Simulation summary

With r2SCAN+rVV10, we obtain for the etch step (*O)2SiF2 + H2O(g) → (*O)SiF2(OH) + *OH (H2O breaking the Si-O back bond; once the site has reacted with 1 HF) on amorphous SiO2 with 1.4 free OH per nm² (at the Si that starts bonded to F at 1.58, F at 1.58, O at 1.59 and O at 1.60 Å, whose 1.60 Å bond breaks, 1.45 nm² cell) (remark: this method missed its lab check on barriers; one patch of a glass that a learned potential made; one site of one small amorphous model; the surface is metastable, as it has a lower form) an activation barrier (from the adsorbed state) of 1.07 eV, a transition-state energy (relative to the separated reactants) of 0.62 eV, a reverse barrier of 0.73 eV and an overall barrier (largest rise from any state to a later one) of 1.07 eV.
With rev-vdW-DF2//r2SCAN+rVV10, we obtain for the reaction I* + H* → HI(g) (recombinative desorption) at two top atoms that surface each other across a trough (Si-I and Si-H) on otherwise H-covered Si(110) (1.25 nm² cell) (remark: r2SCAN+rVV10 missed its lab check on barriers; no saddle was found) an activation barrier of 3.11 eV.